| crystal | symmetry | theory | average volume per atom [Å³/atom] |
|---|---|---|---|
| CoCr3N4 | P4/mmm | DFT (r2SCAN) | 8.7 |
| Ti2Mg2C | P-3m1 | DFT (r2SCAN) | 16.7 |
| CdCl2-type NiI2 | R-3m | DFT (r2SCAN) | 31.1 |
| Th2YGeSi4 | Fdd2 | hybrid DFT (HSE06) | 21.6 |
| Hf2RbSbS6 | C2/m | DFT (r2SCAN) | 30.0 |
| KHC2O | P-1 | r2SCAN+rVV10 | 12.2 |
| Ti3TaC4 | C2/m | DFT (r2SCAN) | 10.4 |
| Pb7Tl | Fm-3m | DFT (r2SCAN) | 30.9 |